- HfO4Zr (Pc, monoclinic), oxygen vacancy (VO), on the O site with 2 Hf + 2 Zr neighbours at a mean 2.19 Å, net spin 1 μB at charge -1 and 0 μB at charge -2: DFT (r2SCAN) (remark: one charge would lose its carrier to a band; the host also self-traps holes; such energies were too low in their lab check) classical (Franck-Condon) emission energy for radiative hole capture at charge -2 3.80 eV